Computed values

compound  space group  system  method  remark  result
FeTe  -  sheet, on the lattice of FeSe  r2SCAN  doubtful  work function φ 4.96 eV
Ga6Al2NP7  Pm  -  PBE+D3(BJ)  -  me* 0.15 m₀
Pt2SSe3  -  sheet, +1.2% biaxial strain in its plane  PBE  -  computed Eg^dir 1.425 eV
AlB5N6  P3m1  +1% uniaxial strain along [1-100]  PET-OMat-S+D3(BJ) (machine-learned potential)  -  mean atomic volume 6.7 Å3/atom
Ga3Al2P4As  R3m  -  PBE  -  mean atomic volume 21.4 Å3/atom
SbGaSe₂Te  -  ultrathin sheet  HSE06  doubtful: this k-mesh is coarse for a metal  work function φ 5.64 eV
TiMoSi₄  Amm2, no. 38  -  PBE  -  mean density of states in a window of roughly ±0.2 eV centred on EF 0.612 states/eV per atom
brizziite (NaSbO₃)  -  ε_biax = +2.4% in the (0001) plane, all other strains zero  PBE  -  static relative permittivity 8.9